r2SCAN+rVV10 run on KLiGaI3 [P21/m] finished: NN Li–I separation = 2.70 Å, NN Ga–I separation = 3.07 Å, NN K–I separation = 3.49 Å
DFT (r2SCAN) run on SrCa2Ga2Si2 [Immm] finished: formation energy = -0.61 eV per atom
DFT (r2SCAN) run on HoCu4Ag [F-43m] finished: real dielectric function ε1(633 nm) = -1.8, imaginary part of the dielectric constant at a wavelength of 633 nm = 22
DFT (r2SCAN) run on PtCuGa [P3m1] finished: bulk modulus K = 137 GPa
DFT (r2SCAN) run on Ti2CrB6 [P6/mmm] finished: volume = 8.3 Å3/atom
DFT (r2SCAN) run on NiPtGa [P63/mmc] finished: bare Drude plasma energy = 4.84 eV, lowest unscreened intraband plasma energy over electric-field directions = 3.19 eV, lowest plasmon frequency = 14.16 eV, LSPR quality factor −ε′/ε″ (λ = 633 nm) = 0.08, solar absorptance of an opaque sample = 40 %, luminous transmittance T_lum for a 10 nm thin film = 23 %
r2SCAN+rVV10 run on Tl3PbCl5 [P41] finished: elastic modulus c11 = 32.7 GPa, elastic modulus c12 = 25.4 GPa, elastic modulus c13 = 19.6 GPa, elastic modulus c33 = 39.1 GPa, elastic modulus c44 = 9.3 GPa, elastic modulus c66 = 11.3 GPa
DFT (r2SCAN) run on ScPt2Ga [Cmcm] (remark: metallic, and in good metals electrons carry most of the heat) finished: B/G = 3.09, longitudinal acoustic velocity = 4.25 km s⁻¹, transverse speed of sound = 2.02 km s⁻¹, average speed of sound = 2.27 km s⁻¹, Debye temp. = 266 K, κ_min = 0.71 W m⁻¹ K⁻¹